Computed values

K8LiAlP4 (C2/m, monoclinic) by DFT-PBE -> unit cell dimension a 18.25 Å, lattice constant b 5.696 Å, c-axis length 9.916 Å, crystallographic density Dx 1.538 g cm⁻³, average nearest-neighbor distance ⟨dNN⟩ 2.837 Å, lattice angle β of the conventional cell 99.76 °
PdNiIn3 (P3m1, trigonal), uniaxial [11-20] strain of +1.5% by DFT-PBE -> electronic density of states near the Fermi level (within about 0.2 eV) 0.310 states/eV per atom, strain energy 1.332 meV per atom, uniaxial stress (+ tensile, − compressive) 1.386 GPa
MoCrNi2 (P4/mmm), -1.2% biaxial strain in the (001) plane by DFT-PBE (remark: doubtful) -> mean Fermi speed 2.855 10⁵ m/s, strain energy 3.871 meV per atom, mean in-plane stress σ∥ (positive = tensile) -4.469 GPa
Ni3Pt (Pm-3m, cubic), constrained to the Ni3Fe lattice by DFT-PBEsol -> magnetic moment 0.46 Bohr magnetons per atom; vs experiment: unstrained Ni3Pt (Cu3Au type, Pm-3m): saturation moment per atom 0.415 μB (0 K, ordered state)
ordered Mg0.75Zn0.25Se (P3m1, trigonal) by PET-OMAD-S (machine-learned potential) (remark: without LO-TO splitting) -> highest optical phonon frequency at Γ 315 cm⁻¹
CdNi3O4 (Pm-3m, cubic) by DFT-PBEsol -> unit cell dimension a 4.295 Å, crystallographic density Dx 7.386 g cm⁻³, average nearest-neighbor distance ⟨dNN⟩ 2.148 Å, min. Ni–1NN distance 2.148 Å, longest Ni bond length in the first coordination shell 2.148 Å
NbWMo2S8 (P-6m2) by PBE+D3(BJ) -> volume 17.6 Å^3/atom
ordered Sr0.5Ba0.5HfO3 (P4/mmm, tetragonal) by DFT-r2SCAN (remark: doubtful: it includes the strain energy of another functional's geometry) -> formation energy from the elements -3.72 eV per atom
cubic cesium manganese trifluoride (Pm-3m, cubic) by PBEsol0 (remark: not the ground state) -> theoretical Eg 5.29 eV
Co3Ni2Si10 (C2/m, monoclinic) by DFT-PBEsol -> electronic density of states near the Fermi level (within about 0.4 eV) 0.222 states/eV per atom
Ti2PdZn (P4/mmm, tetragonal) by vdW-DF -> volume 16.3 Å^3/atom
Ag2Se (silver(I) selenide) (I4/mmm, tetragonal), +1% biaxial strain parallel to (001), zero out-of-plane strain by PET-OMat-S (machine-learned potential) -> frequency of the lowest Γ-point optical mode (negative values denote imaginary frequencies) 13.64 cm⁻¹
Co (cobalt metal) (Fm-3m, cubic), uniaxial [111] strain of +1% by PW91 -> magnetic moment 1.66 Bohr magnetons per atom; vs experiment: unstrained Co (close-packed cubic, Fm-3m): saturation moment per atom 1.7 μB
Hf3ZrC3As (Pmmm, orthorhombic) by DFT-r2SCAN -> crystallographic density Dx 10.64 g cm⁻³, average nearest-neighbor distance ⟨dNN⟩ 2.353 Å, unit cell dimension a 3.376 Å, lattice constant b 4.914 Å, c-axis length 6.941 Å, avg. NN distance at the As site (6 neighbors) 2.548 Å
ordered Mg0.875Zn0.125Se (Cmmm, orthorhombic) by DFT-r2SCAN (remark: without LO-TO splitting) -> highest optical phonon frequency at Γ 326 cm⁻¹
HfN (hafnium mononitride) (P63/mmc, hexagonal), uniaxial [0001] strain of +1.6% by DFT-PBE -> unit cell dimension a 3.141 Å, c-axis length 5.526 Å, crystallographic density Dx 13.54 g cm⁻³, average nearest-neighbor distance ⟨dNN⟩ 2.280 Å, min. Hf–1NN distance 2.280 Å, longest Hf bond length in the first coordination shell 2.280 Å; vs experiment: unstrained HfN (cubic, Fm-3m): density 13.9 g/cm³